According to RPBE//rev-vdW-DF2, the reaction 2 AlH3(N(CH3)3)(g) + MoO2F2(g) → Mo(s) + 2 AlF(g) + 4/3 N(CH3)3(g) + 2 CO(g) + 6 H2(g) + 1/3 N2(g) (remark: this method missed its lab check, putting depositions too far uphill) has a ΔE_rxn (electronic) of 4.28 eV, a ΔG at 200 °C with each gas at 1 bar of -2.11 eV, a ΔG at 300 °C with each gas at 1 bar of -3.25 eV and a ΔG at 400 °C with each gas at 1 bar of -4.40 eV. According to HSE06 on r2SCAN+rVV10 geometries, Ti-doped antipolar orthorhombic Pbca HfO2 with 6.25% of the cation sites occupied by Ti (polar-phase (111) in-plane lattice, ε∥ = -1%, this phase in its lowest-energy epitaxial orientation, single quasirandom Hf30Ti2O64 supercell) (remark: not checked against measurements) has an energy above the polar Pca2_1 film of -16.9 meV per formula unit. According to transition-state theory on r2SCAN+rVV10, the reaction O-H* + MoCl5 → O-MoCl4* + HCl at a full inhibitor layer of (3-aminopropyl)triethoxysilane (bound by APTES + H* → SiC7H18NO2* + C2H6O; 1.4 per nm²), less one molecule per cell, on amorphous SiO2 with 4.1 OH per nm² (1.45 nm² cell, gas at 10 Pa) (remark: not checked against measurements; an unconfirmed saddle; one patch of a glass that a learned potential made; the separated products may be too high; the slab has a lower form; with estimated vibrations) has a log10(net TOF / s⁻¹) at 250 °C, without competing reactions of 2.4, a log10(net TOF / s⁻¹) at 400 °C, without competing reactions of 2.1 and a log10(net TOF / s⁻¹) at 550 °C, without competing reactions of 1.6. At the r2SCAN+rVV10 level, the reaction Ti-O + H2O → Ti-OH + H-O of one molecule with one Ti-O bond in TiO2 in non-crystalline form (at one 1.82 Å bond picked for a low product, with the attacked Ti bonded to 5 O, and the leaving O to 2 Ti at an angle of 146° to the bond, at the transition state) (remark: a learned potential made the glass; other bonds change too; the attacked bond doesn't fully break) shows a Bader charge on the attacked Ti atom of 2.28 e, a Bader charge on the leaving O atom of -1.24 e, an AIM charge on the oxygen atom from the reactant molecule of -1.27 e and a QTAIM charge of the transferred H atom of 0.61 e. According to ωB97M-V//ωB97X-D3(BJ), the gas-phase dissociative ionization e⁻ + Ni(MeCp)H → Ni(MeCp) + H⁺ + 2 e⁻ (remark: not checked against measurements) has a thermochemical threshold Eth(0 K) of 16.27 eV. At the HSE06 ΔSCF on r2SCAN geometries level, an O atom (neighbours Ga at 1.90 Å (which has 4 O), In at 2.10 Å (5 O), In at 2.22 Å (5 O), In at 2.32 Å (6 O); 2.71 Å from the defect) at an O vacancy holding one H (charge +1; as H on metal; the missing O was bonded to 3 In; nearest metals In at 2.1 Å, In at 2.3 Å, In at 2.4 Å, In at 2.9 Å and Zn at 3.2 Å) in In-Ga-Zn oxide (amorphous, 10:1:1 metal atomic ratio) (remark: not checked against measurements; a learned potential made the glass; without the cell's charged background, about 0.2 eV higher per unit of positive charge) shows a ΔBE(O 1s) relative to the O mean in the defect-free film of 0.89 eV. At the r2SCAN on HSE06 geometries level, W on In's site next to a vacancy of Zn in InGaZnO4 [P2/m] (Ga and Zn ordered in rows, charge +2, spin 1/2, on the In site with 6 O at a mean 2.19 Å, about C1 symmetry, nucleus: Zn with 4 O at 1.97 to 2.00 Å, 2.0 Å from the atom with the most spin) (remark: not fully relaxed; the isotropic part lacks core polarization) shows a ⁶⁷Zn isotropic hyperfine interaction A_iso of -17.0 MHz and a ⁶⁷Zn dipolar hyperfine coupling T (A∥ = a_iso + 2T) of -1.48 MHz. At the rev-vdW-DF2 level, the reaction SiHOCH3* → SiOCH3* + H* on Si-terminated TaSi2(10-12) shows a Si-H bond length in the transition state (breaking bond) of 2.00 Å, an imaginary frequency of the transition state (magnitude, rigid slab) of 295 cm-1, a net atomic Bader charges summed over the adsorbate in the transition state of -0.39 e and a change in forward activation energy on including zero-point energy of -0.06 eV. According to r2SCAN+rVV10, wurtzite AlN co-doped with Ca (12.5% of cation sites) and Si (12.5% of cation sites) (fully relaxed Al36Ca6Si6N48 supercell, one special quasi-random structure) has an effective coordination number of N of 3.5 and a mean bond distance of N to its bonded neighbours of 1.876 Å. At the DFT (r2SCAN) level, a Zn atom (bonded to 3 O; to 4 O without the defect; 3.33 Å from the defect) at an O vacancy holding one H (charge +1; as H on metal; the missing O was bonded to 4 Zn; nearest metals Zn at 2.1 Å, Zn at 2.3 Å, Zn at 2.4 Å, Zn at 2.6 Å and Zn at 3.3 Å) in In-Ga-Zn oxide (amorphous, 1:1:4 metal atomic ratio) (remark: such values missed their lab check; a learned potential made the glass; includes a lasting rearrangement of the glass) shows a ⁶⁷Zn quadrupolar coupling constant C_Q of 50.4 MHz and a ηQ of 0.47. According to RPBE//r2SCAN+rVV10, the ligand transfer O* + CCl4 → O-CCl3* + Cl*, which hands Cl to a top Al atom (originally bonded to 3 O) on clean α-Al2O3(0001) (lateral cell area of 1.37 nm²) (remark: not checked against measurements; other bonds change too) has an energy of reaction, separated reactants to product of -2.51 eV. According to HSE06-D3(BJ)//r2SCAN+rVV10, the reaction CH3* + H* → CH2* + H2(g) (elimination from an adsorbed fragment; the group's H leaves with the other site's H) at an atom of a step's edge and the lower terrace's nearest (C-CH3 and Si-H) on bilayer-stepped 4H-SiC(0001), otherwise H-saturated (2.62 nm² slab cell) (remark: not checked against measurements) has a ΔE_rxn (separated products) of 2.15 eV, a reaction energy ΔE before by-product desorption, products adsorbed of 2.08 eV and an energy required to desorb the gaseous product of 0.07 eV. At the ωB97X-D3(BJ) level, gaseous HfCpCl2 (name: dichloro(cyclopentadienyl)hafnium) shows a Hirshfeld charge on Hf of 0.46 e, a Hirshfeld partial charge on the cyclopentadienyl (Cp) ligand of 0.01 e, a Hirshfeld partial charge on each chlorine atom of -0.24 e, an unpaired spin population on hafnium from Hirshfeld analysis of 0.84, a Hirshfeld ρ_spin(Cp) of 0.13 and a Hirshfeld atomic spin population of each Cl of 0.01. At the DD-r2SCAN level, the O-vacancy pair (O_N–V_N) in sinoite (disilicon dinitride oxide) (ground-state configuration in each charge state) (remark: not checked against measurements) shows a relaxation volume in charge state 0 of -2.4 Å^3, a slope of the defect formation energy versus biaxial strain in the (001) plane (tensile positive) for charge state 0 of -125 meV/% and a dE_f/dε (uniaxial stress ∥ [100], tensile ε > 0, q = 0) of -17 meV/%. At the LAK on r2SCAN geometries level, an O atom (bonded to 3 In and 1 Zn at 1.94 to 2.24 Å) in In-Ga-Zn oxide (amorphous, 3:1:2 metal atomic ratio) (pristine, quenched model 6) (remark: such values missed their lab check; a learned potential made the glass) shows a ¹⁷O quadrupolar coupling constant C_Q of 1.82 MHz. According to ωB97X-D3(BJ), the transition state of the gas-phase reaction MoO2Br2 + SiH3NHSiH3 → MoO2(N(SiH3)2)Br + HBr (singlet path; second reactant: a molecular model of an imide bridge; surface modeled: silicon nitride) has a magnitude of ν_imag of 608 cm-1 and a Hirshfeld fragment charge (first reactant) of -0.05 e.